Simulation summary

DFT (r2SCAN) run on KCuO (I4/mmm) (remark: without LO-TO splitting) finished: maximum zone-center phonon frequency (no LO-TO splitting) = 608 cm-1
WC run on BaIr₂As₂ (I4/mmm, no. 139) finished: DOS within ~0.2 eV of EF = 0.558 states/eV per atom
PET-OMat-S (machine-learned potential) run on CaBeSbH (P3m1, no. 156) finished: compression modulus = 53 GPa
Tersoff (force field) run on β-cristobalite silicon dioxide (I-42d, no. 122), +3% (110) biaxial strain finished: lowest zone-center optical phonon frequency (negative if imaginary) = 138.6 cm-1
Stillinger-Weber (force field) run on Cd₄Hg₃S₆Se (R3m, no. 160) (remark: without LO-TO splitting) finished: maximum zone-center phonon frequency (no LO-TO splitting) = 376 cm-1
hybrid DFT (HSE06) run on MgCd₂S₂Se (Imm2, no. 44), 2 GPa finished: calculated Eg^dir = 2.496 eV
OFR2 run on IrCuZn₄ (P4/mmm, no. 123) finished: average volume per atom = 16.0 A^3/atom
SevenNet-0 (machine-learned potential) run on MgRuCoSi (F-43m, no. 216) finished: polycrystalline shear modulus in the Voigt-Reuss-Hill approximation = 50.15 GPa, Hill-averaged Young's modulus = 138.6 GPa, elastic constant C11 = 270.5 GPa, elastic constant C12 = 157.9 GPa, elastic constant C44 = 46.43 GPa, ν_VRH = 0.382
DFT-LDA run on BaYAuTe3 (P21/m) finished: calculated Eg^dir = 0.340 eV
DFT (r2SCAN) run on Cd₆S₂Te₃Se (P1, no. 1) finished: lowest zone-center optical phonon frequency (negative if imaginary) = 32.82 cm-1
MGGAC run on MoGeO₂ (C2/m, no. 12) (remark: doubtful) finished: DOS within ~0.2 eV of EF = 0.335 states/eV per atom
DFT (r2SCAN) run on ZnSiAsSb (Cc, no. 9) finished: formation energy from the elements = -0.13 eV atom⁻¹
DFT (r2SCAN) run on Zn2SeTe (Pmm2) finished: average volume per atom = 25.6 A^3/atom
rev-vdW-DF2 run on SnBiO2Cl (I4mm) finished: formation energy from the elements = -1.47 eV atom⁻¹
PET-OMAD-S (machine-learned potential) run on In₂Te (P-3m1, no. 164) finished: lowest zone-center optical phonon frequency (negative if imaginary) = 73.71 cm-1
DFT (r2SCAN) run on Mg₃Cu₃S₄Te₂ (P3m1, no. 156), 1 GPa finished: average volume per atom = 22.1 A^3/atom